Computed values

When Zr8C4N4H (Imm2) (non-spin-polarized) is calculated with r²SCAN, the theoretical band gap is 0.00 eV.
We ran r2SCAN+rVV10 on InGaTeO6 (P4_2nm) and found that its K_0 is 203 GPa.
When ordered Zr2Ge0.5Si0.5 (P4/mcc) is calculated with r²SCAN, the mass density is 6.53 g/cm³, the ΔE vs. competing phases is 0 meV/atom, the E_coh is 6.03 eV/atom and the D(E_F) is 0.46 per eV per atom.
We ran r²SCAN on YSc2CdN (P4/mmm) and found that its magnetic moment is 0.00 μB/atom.
When CaY2O4 (Cmcm) is calculated with PBEsol, the mass density is 4.83 g/cm³ and the ΔE vs. competing phases is 72 meV/atom.
We ran r²SCAN on Cu3Ta4O12 (R3c) (remark: the magnetic order is undecided) and found that its magnetic moment is 0.05 μB/atom.
When silver chloride (P6_3/mmc) is calculated with HSE06, the theoretical smallest valence-to-conduction band separation at the same k-point is 2.81 eV. Experimentally, AgCl (Fm-3m) has a smallest direct gap of 5.15 eV.
We ran r²SCAN on RhIn2 (Cmcm) and found that its mass density is 9.06 g/cm³, its ΔE vs. competing phases is 70 meV/atom, its E_coh is 3.78 eV/atom and its D(E_F) is 0.32 per eV per atom.
When the (001) surface of Hf3Si3As2Te (C2/m) is calculated with RPBE (remark: on (001), O next to Hf, H to As), the dissociative adsorption barrier of gas-phase H2O (RPBE) is 0.97 eV, the H2O dissociation TS energy (RPBE) is 0.97 eV and the RPBE dissociative adsorption energy of H2O (adjacent fragments) is 0.56 eV.
We ran r²SCAN on AgPd3O6 (Cmmm) and found that its magnetic moment is 0.08 μB/atom.
We ran r2SCAN+U+rVV10 on a (001) slab of Cs2Li2Ni3Mn2O6(AsO4)2 (P-1) and found that its E_surf is 0.17 J/m^2.
We ran r²SCAN on KTl3UO5 (Cm) and found that its K_0 is 36 GPa.
We ran r2SCAN+rVV10 on a (0001) slab of Cu5Sn4Sb2 (P-3m1) and found that its E_surf is 0.43 J/m^2.
When the (021) surface of Hf5Ge4 (Pnma) is calculated with r²SCAN, the E_surf is 1.85 J/m^2.
When TlFe(CO3)(SeO3) (R-3) is calculated with r2SCAN+U+rVV10, the K_0 is 51 GPa.
When Sc9GaN9 (P4/mmm) is calculated with r²SCAN, the mass density is 4.49 g/cm³, the ΔE vs. competing phases is 73 meV/atom, the E_coh is 6.32 eV/atom and the D(E_F) is 0.11 per eV per atom.
We ran an estimate of Ce³⁺'s light (r2SCAN+U ΔSCF and a learned potential's force constants, scaled to measurement) on Cs2RbYH5F (I4mm) and found that its predicted energy of the 5d–4f luminescence of Ce³⁺ is 1.80 eV.
When Ag2NiFeSe4 (I-4) is calculated with r2SCAN+rVV10, the mass density is 5.88 g/cm³, the ΔE vs. competing phases is 94 meV/atom, the E_coh is 3.57 eV/atom and the D(E_F) is 0.10 per eV per atom.
When KTeOF5 (P1) is calculated with derived from HSE06, and from the study of self-trapping (r2SCAN+rVV10, with the carrier's self-interaction removed), with any spin-orbit correction, the theoretical E_g (incl. any SOC shift) − STH level depth is 1.92 eV.
When BaAgZrSbO6 (P4/nmm) is calculated with r²SCAN, the mean atomic volume is 13.5 Å³/atom.
When MnRu2Ga3 (C2) is calculated with r²SCAN, the mass density is 9.20 g/cm³, the ΔE vs. competing phases is 67 meV/atom, the E_coh is 4.38 eV/atom and the D(E_F) is 0.37 per eV per atom.
When Ni8Cu3Ga4Sn2Ge2 (R-3m) is calculated with r²SCAN, the formation enthalpy is -0.21 eV/atom.
We ran HSE06, as a correction to r2SCAN+rVV10 on the (0001) surface of Cd2Pd(BF4)2F6 (P-3) and found that its ionization potential from the HSE06 hybrid functional is 12.00 eV and its HSE06 electron affinity of the most stable surface is 7.62 eV.
When the H(i) defect in Zr2O2SeS (P4/nmm) is calculated with r2SCAN+rVV10, against HSE06's band edges, the donor transition level below the conduction band minimum is 0.05 eV, the acceptor level above the VBM is 1.30 eV, the depth of the defect's deepest level from the nearer band edge is 0.05 eV and the formation energy of H_i⁺ at the VBM is 1.38 eV.
We ran r²SCAN on a (110) slab of Ti5O4 (I4/m) and found that its electron work function is 2.76 eV.
When GdAg8Hg15ZnB7Se32 (P1) is calculated with r2SCAN+rVV10, the formation enthalpy is -0.24 eV/atom.
We ran r²SCAN on MgGa3GeP5 (I-42d) and found that its magnetic moment is 0.00 μB/atom.
When LaRu2SiN (Cmcm) is calculated with r²SCAN, the formation enthalpy is -0.83 eV/atom.
We ran r²SCAN on Pt2NiGa (Fmmm) and found that its mass density is 15.70 g/cm³, its ΔE vs. competing phases is -26 meV/atom, its E_coh is 5.18 eV/atom and its D(E_F) is 0.51 per eV per atom.
We ran r²SCAN on K2BeSiS4 (C2) and found that its formation enthalpy is -1.27 eV/atom.
We ran r2SCAN+rVV10 on KLa7Pt2Rh2Te6 (P-3m1) and found that its surface energy of the most stable facet and termination is 0.54 J/m^2 and its work function ϕ of the energetically favoured termination of the easiest-to-form crystal face is 1.26 eV.
When Gd15TiSi8O40 (P1) is calculated with r²SCAN, the K_0 is 134 GPa.